First-principles data

Task: estimate the DFT (PBE) result for the (10-11) face of hexagonal diamond (carbon) (12.5 Å film, hydrogen-capped).
Answer: surface energy relative to the bulk and H2 molecules -0.952 J/m²

Q: What does DFT-LDA give for the (111) face of germanium (Ge) (16.4 Å film, hydrogen-capped)?
A: The surface energy relative to the bulk and H2 molecules is 0.171 J/m².

Task: estimate the MACE-MPA-0 (machine-learned potential) result for the (110) face of diamond cubic tin (11.7 Å film, hydrogen-capped).
Answer: surface energy relative to the bulk and H2 molecules 0.357 J/m²

Task: estimate the DFT (r2SCAN) result for the (10-10) face of SnGe in P-3m1 (7.4 Å film, hydrogen-capped).
Answer: surface energy relative to the bulk and H2 molecules 0.239 J/m²

Q: What does DFT (PBEsol) give for the (0001) face of SiSn in P-6m2 (21.1 Å film, hydrogen-capped) (remark: doubtful: it includes the strain energy of another functional's geometry)?
A: The surface energy relative to the bulk and H2 molecules is 0.411 J/m².

Q: What does DFT (r2SCAN) give for the (110) surface of zinc-blende SiGe in F-43m (21.8 Å film, hydrogen-capped)?
A: The surface energy relative to the bulk and H2 molecules is 0.275 J/m².

Task: estimate the DFT (r2SCAN) result for the (110) face of 3C-silicon carbide (10.8 Å film, hydrogen-capped) (remark: doubtful: it includes the strain energy of another functional's geometry).
Answer: surface energy relative to the bulk and H2 molecules -0.031 J/m²

Task: estimate the PET-OMat-S (machine-learned potential) result for the (001) face of BC8 silicon (6.7 Å film, hydrogen-capped).
Answer: surface energy relative to the bulk and H2 molecules 0.009 J/m²

Task: estimate the DFT (PBEsol) result for the (11-20) face of Si2GeSn in P3m1 (6.1 Å film, hydrogen-capped).
Answer: surface energy relative to the bulk and H2 molecules 0.215 J/m²

Task: estimate the DFT (PBEsol) result for the (11-20) surface of Sn2GeSi in R3m (6.4 Å film, hydrogen-capped).
Answer: surface energy relative to the bulk and H2 molecules 0.365 J/m²

Q: What does DFT (PBEsol) give for the (11-20) surface of Si3Ge2Sn in P3m1 (8.1 Å film, hydrogen-capped)?
A: The surface energy relative to the bulk and H2 molecules is 0.207 J/m².

Task: estimate the rev-vdW-DF2 result for the (010) surface of GeSi3 in Imm2 (19.2 Å film, hydrogen-capped).
Answer: surface energy relative to the bulk and H2 molecules 0.366 J/m²